DFT results

## adsorbate-free monoclinic ZrO$_{2}$(001) surface, ordered monolayer of the alcohol C8H18O (R-OH → RO* + H*, R = octyl, H* on a surface anion), 2.48 × 10¹⁴ molecules/cm², 2 per cell
rev-vdW-DF2 results
remark: this kind of calculation missed its lab check; such tilts were far too large
mean θ$_{tilt}$ (tail axis to surface normal): 64.5 deg

## hydroxylated wurtzite ZnO(0001), with 5.6 bridging OH per nm², ordered monolayer of the aminosilane C8H21NSi (O-H* + R-SiMe2(NMe2) → O-SiMe2R* + HNMe2, R = butyl), 2.22 molecules per nm², 2 per cell
rev-vdW-DF2 results
remark: this kind of calculation missed its lab check; the polar slab has an unscreened field; such tilts were far too large
mean θ$_{tilt}$ (tail axis to surface normal): 52.5 deg

## bare Ni(111) substrate, ordered monolayer of the thiol C6HF5S (R-SH → RS* + ½ H2, R = pentafluorophenyl), 3.85 × 10¹⁴ molecules/cm², 2 per cell
rev-vdW-DF2 results
remark: this kind of calculation missed its lab check; such tilts were far too large
mean θ$_{tilt}$ (tail axis to surface normal): 15 deg

## bare W(110) substrate, ordered monolayer of the phosphonic acid C7H9O3P (R-PO(OH)2 → RPO3H* + ½ H2, R = benzyl), 4.72 × 10¹⁴ molecules/cm², 2 per cell
rev-vdW-DF2 results
remark: this kind of calculation missed its lab check; such tilts were far too large
mean θ$_{tilt}$ (tail axis to surface normal): 40.5 deg